LDA run on hexagonal yttrium disilicide, Re_Y, Re doping level: 25% finished: DOS near E_F (about ±0.4 eV) = 0.429 states/eV per atom
LDA run on Hf3Ti7Ga3Sb3 (P-62m) finished: DOS near E_F (about ±0.4 eV) = 0.801 states/eV per atom